Calculated properties

| Compound | Space group | Theory | Theoretical band-gap energy [eV] |
|---|---|---|---|
| Cu3SbTe4 | P-43m, No. 215 | r2SCAN | 0.00 |